{"compound": "AlMe2Cl adsorbed on α-cristobalite SiO2(101) with 4.9 Si-H per nm²", "system": "not dissociated, surface concentration 0.61E14 cm-2", "method": "r2SCAN+rVV10", "substrate deformation energy E_def,sub [eV]": 0.21, "adsorbate contribution to the deformation energy [eV]": 0.23, "E_int between the deformed adsorbate and surface [eV]": -1.13, "nonlocal dispersion contribution to the adsorption energy [eV]": -0.31}
{"compound": "GaMe3 adsorbed on bare Al(111)", "system": "coverage 0.91 per nm², intact", "method": "r2SCAN+rVV10", "remark": "at best metastable, as a reacted form is lower in r2SCAN+rVV10", "substrate deformation energy E_def,sub [eV]": 0.00, "adsorbate contribution to the deformation energy [eV]": 0.48, "E_int between the deformed adsorbate and surface [eV]": -1.06, "nonlocal dispersion contribution to the adsorption energy [eV]": -0.35}
{"compound": "tBuCOOH adsorbed on amorphous Si3N4 with 4.3 NH2 and 4.3 NH per nm²", "system": "not dissociated, surface concentration 0.86E14 cm-2", "method": "r2SCAN+rVV10", "remark": "one small patch, and a learned potential made the glass; the surface is metastable, as it has a lower form", "substrate deformation energy E_def,sub [eV]": 0.06, "adsorbate contribution to the deformation energy [eV]": 0.18, "E_int between the deformed adsorbate and surface [eV]": -1.32, "nonlocal dispersion contribution to the adsorption energy [eV]": -0.35}
{"compound": "NH3 on anatase TiO2(101) with a fluorinated surface of 5.2 terminal F and 5.2 bridging F per nm²", "system": "not dissociated, surface concentration 0.86E14 cm-2", "method": "r2SCAN+rVV10", "substrate deformation energy E_def,sub [eV]": 0.95, "adsorbate contribution to the deformation energy [eV]": 0.00, "E_int between the deformed adsorbate and surface [eV]": -1.72, "nonlocal dispersion contribution to the adsorption energy [eV]": -0.16, "ΔZPE of adsorption [eV]": 0.15, "highest harmonic wavenumber of the adsorbate [cm^-1]": 3567}
{"compound": "Ru(EtCp)2 adsorbed on bare RuAl(110)", "system": "not dissociated, surface concentration 1.00E14 cm-2", "method": "r2SCAN+rVV10", "remark": "partly dissociated, with a bond stretched by over 18%; at best metastable, as a reacted form is lower in r2SCAN+rVV10", "substrate deformation energy E_def,sub [eV]": 0.84, "adsorbate contribution to the deformation energy [eV]": 5.40, "E_int between the deformed adsorbate and surface [eV]": -8.05, "nonlocal dispersion contribution to the adsorption energy [eV]": -1.28}
{"compound": "benzene adsorbed on Si(100)-(2×1), with one Cl on each dimer atom", "system": "not dissociated, surface concentration 0.85E14 cm-2", "method": "r2SCAN+rVV10", "substrate deformation energy E_def,sub [eV]": 0.00, "adsorbate contribution to the deformation energy [eV]": 0.00, "E_int between the deformed adsorbate and surface [eV]": -0.29, "nonlocal dispersion contribution to the adsorption energy [eV]": -0.20}
{"compound": "ScCp3 adsorbed on bare Cu(111)", "system": "coverage 1.14 per nm², intact", "method": "r2SCAN+rVV10", "remark": "partly dissociated, with a bond stretched by over 18%", "substrate deformation energy E_def,sub [eV]": 0.11, "adsorbate contribution to the deformation energy [eV]": 1.59, "E_int between the deformed adsorbate and surface [eV]": -2.80, "nonlocal dispersion contribution to the adsorption energy [eV]": -1.06}
{"compound": "HF adsorbed on the bare (111) facet of Ir", "system": "not dissociated, surface concentration 0.98E14 cm-2", "method": "r2SCAN+rVV10", "substrate deformation energy E_def,sub [eV]": 0.00, "adsorbate contribution to the deformation energy [eV]": 0.01, "E_int between the deformed adsorbate and surface [eV]": -0.24, "nonlocal dispersion contribution to the adsorption energy [eV]": -0.10, "ΔZPE of adsorption [eV]": 0.02, "highest harmonic wavenumber of the adsorbate [cm^-1]": 3826}
{"compound": "atomic Cl adsorbed on bare diamond(100), with symmetric dimers (2×1)", "system": "coverage of 0.99 nm⁻²", "method": "r2SCAN+rVV10", "substrate deformation energy E_def,sub [eV]": 0.76, "E_int between the deformed adsorbate and surface [eV]": -4.18, "nonlocal dispersion contribution to the adsorption energy [eV]": -0.17, "ΔZPE of adsorption [eV]": 0.04, "highest harmonic wavenumber of the adsorbate [cm^-1]": 343}
{"compound": "PH3 on GaN(0001) with 75% of top Ga sites capped by NH2 and 25% by NH3", "system": "not dissociated, surface concentration 0.95E14 cm-2", "method": "r2SCAN+rVV10", "remark": "the slab has an unscreened polarization field", "substrate deformation energy E_def,sub [eV]": 0.00, "adsorbate contribution to the deformation energy [eV]": 0.00, "E_int between the deformed adsorbate and surface [eV]": -0.23, "nonlocal dispersion contribution to the adsorption energy [eV]": -0.12, "ΔZPE of adsorption [eV]": 0.04, "highest harmonic wavenumber of the adsorbate [cm^-1]": 2409}
{"compound": "SiMe3(NMe2) adsorbed on amorphous Al2O3 with 7.2 OH per nm²", "system": "not dissociated, surface concentration 0.90E14 cm-2", "method": "r2SCAN+rVV10", "remark": "one small patch, and a learned potential made the glass; the surface is metastable, as it has a lower form", "substrate deformation energy E_def,sub [eV]": 0.97, "adsorbate contribution to the deformation energy [eV]": 0.37, "E_int between the deformed adsorbate and surface [eV]": -2.51, "nonlocal dispersion contribution to the adsorption energy [eV]": -0.52}
{"compound": "SiF2 adsorption complex on OH-covered amorphous HfO2, with 6.7 OH groups/nm²", "system": "not dissociated, surface concentration 0.84E14 cm-2", "method": "r2SCAN+rVV10", "remark": "one small patch, and a learned potential made the glass", "substrate deformation energy E_def,sub [eV]": 0.79, "adsorbate contribution to the deformation energy [eV]": 0.28, "E_int between the deformed adsorbate and surface [eV]": -2.47, "nonlocal dispersion contribution to the adsorption energy [eV]": -0.17, "ΔZPE of adsorption [eV]": 0.05, "highest harmonic wavenumber of the adsorbate [cm^-1]": 739}
{"compound": "H2O adsorbed on amorphous InGaZnO4 with 6.9 OH per nm²", "system": "coverage 0.86 per nm², intact", "method": "r2SCAN+rVV10", "remark": "one small patch, and a learned potential made the glass; the surface is metastable, as it has a lower form", "substrate deformation energy E_def,sub [eV]": 0.32, "adsorbate contribution to the deformation energy [eV]": 0.05, "E_int between the deformed adsorbate and surface [eV]": -1.46, "nonlocal dispersion contribution to the adsorption energy [eV]": -0.17, "ΔZPE of adsorption [eV]": 0.11, "highest harmonic wavenumber of the adsorbate [cm^-1]": 3735}
{"compound": "SiH(NMe2)3 adsorbed on Ge(100)-(2×1), with one H on each dimer atom", "system": "not dissociated, surface concentration 0.78E14 cm-2", "method": "r2SCAN+rVV10", "substrate deformation energy E_def,sub [eV]": 0.01, "adsorbate contribution to the deformation energy [eV]": 0.03, "E_int between the deformed adsorbate and surface [eV]": -0.65, "nonlocal dispersion contribution to the adsorption energy [eV]": -0.51}
{"compound": "BuOH adsorbed on Ru(0001), with a quarter layer of O in hcp hollows (2×2)", "system": "not dissociated, surface concentration 0.99E14 cm-2", "method": "r2SCAN+rVV10", "substrate deformation energy E_def,sub [eV]": 0.06, "adsorbate contribution to the deformation energy [eV]": 0.05, "E_int between the deformed adsorbate and surface [eV]": -1.52, "nonlocal dispersion contribution to the adsorption energy [eV]": -0.49}
{"compound": "TiCl4 over fluorinated rutile SnO2(110) bearing F at 4.7 nm⁻² in terminal and 4.7 nm⁻² in bridging sites", "system": "not dissociated, surface concentration 0.78E14 cm-2", "method": "r2SCAN+rVV10", "remark": "the gap nearly closes, so it's sensitive to the cell and method", "substrate deformation energy E_def,sub [eV]": 0.21, "adsorbate contribution to the deformation energy [eV]": 0.92, "E_int between the deformed adsorbate and surface [eV]": -1.69, "nonlocal dispersion contribution to the adsorption energy [eV]": -0.43, "ΔZPE of adsorption [eV]": 0.02, "highest harmonic wavenumber of the adsorbate [cm^-1]": 454}
{"compound": "CF2 on Ta-ended bare θ-TaN(0001)", "system": "not dissociated, surface concentration 1.12E14 cm-2", "method": "r2SCAN+rVV10", "remark": "the surface is metastable, as it has a lower form; at best metastable, as a reacted form is lower in r2SCAN+rVV10", "substrate deformation energy E_def,sub [eV]": 0.15, "adsorbate contribution to the deformation energy [eV]": 0.92, "E_int between the deformed adsorbate and surface [eV]": -4.46, "nonlocal dispersion contribution to the adsorption energy [eV]": -0.25, "ΔZPE of adsorption [eV]": 0.02, "highest harmonic wavenumber of the adsorbate [cm^-1]": 714}
{"compound": "SiH3(NMe2) adsorbed on bare InP(110)", "system": "coverage 0.68 per nm², intact", "method": "r2SCAN+rVV10", "substrate deformation energy E_def,sub [eV]": 0.22, "adsorbate contribution to the deformation energy [eV]": 0.33, "E_int between the deformed adsorbate and surface [eV]": -1.61, "nonlocal dispersion contribution to the adsorption energy [eV]": -0.39}
{"compound": "Co2(CO)8 adsorbed on bare CoSi2(111), ending in a Si-Co-Si trilayer", "system": "coverage 0.91 per nm², intact", "method": "r2SCAN+rVV10", "remark": "at best metastable, as a reacted form is lower in r2SCAN+rVV10", "substrate deformation energy E_def,sub [eV]": 0.17, "adsorbate contribution to the deformation energy [eV]": 2.78, "E_int between the deformed adsorbate and surface [eV]": -4.14, "nonlocal dispersion contribution to the adsorption energy [eV]": -0.75}
{"compound": "MeOH adsorbed on TiN(111), with a full layer of O in the places of the next N", "system": "not dissociated, surface concentration 1.08E14 cm-2", "method": "r2SCAN+rVV10", "remark": "an idealized termination", "substrate deformation energy E_def,sub [eV]": 0.59, "adsorbate contribution to the deformation energy [eV]": 0.02, "E_int between the deformed adsorbate and surface [eV]": -1.10, "nonlocal dispersion contribution to the adsorption energy [eV]": -0.19, "ΔZPE of adsorption [eV]": 0.08, "highest harmonic wavenumber of the adsorbate [cm^-1]": 3771}
{"compound": "benzotriazole adsorbed on bare C54-TiSi2(001)", "system": "not dissociated, surface concentration 0.64E14 cm-2", "method": "r2SCAN+rVV10", "remark": "the thin slab distorts; the surface is metastable, as it has a lower form", "substrate deformation energy E_def,sub [eV]": 0.20, "adsorbate contribution to the deformation energy [eV]": 1.28, "E_int between the deformed adsorbate and surface [eV]": -3.82, "nonlocal dispersion contribution to the adsorption energy [eV]": -0.54}
{"compound": "HfCp2Me2 adsorbed on 4H-SiC(0001), with one OH on each top Si atom", "system": "not dissociated, surface concentration 1.02E14 cm-2", "method": "r2SCAN+rVV10", "remark": "an idealized termination", "substrate deformation energy E_def,sub [eV]": 0.02, "adsorbate contribution to the deformation energy [eV]": 0.01, "E_int between the deformed adsorbate and surface [eV]": -0.66, "nonlocal dispersion contribution to the adsorption energy [eV]": -0.49}
{"compound": "MgCp2 adsorbed on bare bixbyite Y2O3(111)", "system": "coverage 0.52 per nm², intact", "method": "r2SCAN+rVV10", "remark": "partly dissociated, with a bond stretched by over 18%", "substrate deformation energy E_def,sub [eV]": 0.52, "adsorbate contribution to the deformation energy [eV]": 1.68, "E_int between the deformed adsorbate and surface [eV]": -4.47, "nonlocal dispersion contribution to the adsorption energy [eV]": -0.55}
{"compound": "fluorinated wz-ZnO(10-10) (11.9 F/nm²) with adsorbed SiF4", "system": "not dissociated, surface concentration 0.75E14 cm-2", "method": "r2SCAN+rVV10", "remark": "distant slab atoms move, so it may depend on the cell's size; the surface is metastable, as it has a lower form; a bond of the surface opens", "substrate deformation energy E_def,sub [eV]": 2.43, "adsorbate contribution to the deformation energy [eV]": 3.48, "E_int between the deformed adsorbate and surface [eV]": -6.68, "nonlocal dispersion contribution to the adsorption energy [eV]": -0.43, "ΔZPE of adsorption [eV]": 0.02, "highest harmonic wavenumber of the adsorbate [cm^-1]": 992}